compound & symmetry & case & method & remark & result \\
\hline
CuAl2-type Ta$_{2}$Ni & - & - & DFT (PBEsol) & - & D(E) averaged from about 0.4 eV below to about 0.4 eV above E$_{F}$ 0.911 states/eV per atom \\
Mo1 Nb1 S2 Se2 & P$\bar{6}$m2, No. 187 & Cl on the Se site (ClSe), dopant: Cl, 12.5% & PBE+D3(BJ) & - & D(E) averaged from about 0.4 eV below to about 0.4 eV above E$_{F}$ 0.333 states/eV per atom \\
As3 Cd2 Na5 & I4/mmm, No. 139 & neutral missing Cd atom (VCd), calculated in a cell of 30 atoms & LAK & - & D(E) averaged from about 0.4 eV below to about 0.4 eV above E$_{F}$ 0.427 states/eV per atom \\
Ca3 Sr5 & I4/mmm, No. 139 & Ba on the Ca site (BaCa) (next to 2 Ca and 10 Sr), on 1 of 12 sublattice sites & DFT (PBE) & - & D(E) averaged from about 0.4 eV below to about 0.4 eV above E$_{F}$ 1.292 states/eV per atom \\
Au1 Cu1 Ni4 Sn2 & R$\bar{3}$m, No. 166 & Al on the Ni site (AlNi) (next to 3 Au, 1 Cu, 6 Ni and 4 Sn), on 1 of 16 sublattice sites & r2SCAN meta-GGA & - & D(E) averaged from about 0.4 eV below to about 0.4 eV above E$_{F}$ 0.466 states/eV per atom \\
C2 Ta1 V1 & P4/mmm, No. 123 & - & DFT (PBEsol) & - & D(E) averaged from about 0.4 eV below to about 0.4 eV above E$_{F}$ 0.519 states/eV per atom \\
Al1 C3 Ta4 & P6$_{3}$/mmc, No. 194 & Hg on the Al site (HgAl), dopant: Hg, 25% & DFT (PBE) & - & D(E) averaged from about 0.4 eV below to about 0.4 eV above E$_{F}$ 0.291 states/eV per atom \\
Ga1 In2 Te3 & P$\bar{3}$m1, No. 164 & Sn on the In site (SnIn), dopant: Sn, 25% & r2SCAN meta-GGA & - & D(E) averaged from about 0.4 eV below to about 0.4 eV above E$_{F}$ 0.377 states/eV per atom \\
Ge2 Pd3 Pt1 Si2 & Pm, No. 6 & Sn on the Ge site (SnGe) (site 1 of 2), dopant: Sn, 25% & DFT-LDA & - & D(E) averaged from about 0.4 eV below to about 0.4 eV above E$_{F}$ 0.282 states/eV per atom \\
CsCl-type IrAl & - & Ge on the Al site (GeAl), dopant: Ge, 12.5% & r2SCAN meta-GGA & doubtful & D(E) averaged from about 0.4 eV below to about 0.4 eV above E$_{F}$ 0.403 states/eV per atom \\
α-magnesium & - & - & r2SCAN meta-GGA & doubtful & D(E) averaged from about 0.4 eV below to about 0.4 eV above E$_{F}$ 0.340 states/eV per atom \\
Cr1 N2 Ti1 & P4/mmm, No. 123 & - & DFT (PBEsol) & - & D(E) averaged from about 0.4 eV below to about 0.4 eV above E$_{F}$ 0.467 states/eV per atom; spin polarisation near the Fermi level 15.28 %; maximum spin magnetic moment on a single atom 2.288 Bohr magnetons \\
NbV3O8 & C222 & - & DFT (PBEsol) & - & D(E) averaged from about 0.4 eV below to about 0.4 eV above E$_{F}$ 0.593 states/eV per atom; spin polarisation near the Fermi level 94.11 %; maximum spin magnetic moment on a single atom 1.300 Bohr magnetons \\
omega-zirconium & P6/mmm, No. 191 & Ti on a lattice site (TiZr) (11-fold site), dopant: Ti, 5.56% & DFT-LDA & - & D(E) averaged from about 0.4 eV below to about 0.4 eV above E$_{F}$ 1.066 states/eV per atom \\
C2 Ga1 V1 & P3m1, No. 156 & Hg on the Ga site ($\mathrm{Hg_{Ga}}$) (4-fold site), on 1 of 8 sublattice sites & DFT-LDA & - & D(E) averaged from about 0.4 eV below to about 0.4 eV above E$_{F}$ 0.397 states/eV per atom \\
As1 Ni2 Sb1 & P$\bar{6}$m2, No. 187 & neutral interstitial As ($\mathrm{As_{i}}$), calculated in a cell of 32 atoms & r2SCAN meta-GGA & - & D(E) averaged from about 0.4 eV below to about 0.4 eV above E$_{F}$ 0.501 states/eV per atom \\